{"formula": "amorphous SiO2 with 4.1 OH groups/nm²", "case": "C atom (in C2H5Ga; bonded to 2 H, C and Ga) of the adsorbed product of the step O-H* + O-GaEt2* → (O)2GaEt* + C2H6 (earlier: GaEt3 binds at O-H and loses Et as C2H6), coverage 0.69 per nm²", "xc": "r2SCAN+rVV10", "remark": "one small patch, and a learned potential made the glass; the surface is metastable, as it has a lower form; the product may have lower forms", "bond length C-H [Å]": 1.09, "bond length C-C [Å]": 1.53, "bond length C-Ga [Å]": 1.93, "height above the adsorbate-free surface's top heavy atom [Å]": 0.5}